Calculated properties

| Formula | Space group | System | Method | Near-Fermi-level density of states (DOS, window half-width ≈ 0.2 eV) [states/eV per atom] |
|---|---|---|---|---|
| Hf2TiSe4Te2 | C2/m | ultrathin sheet, 1-layer | r2SCAN+D3(BJ) | 0.240 |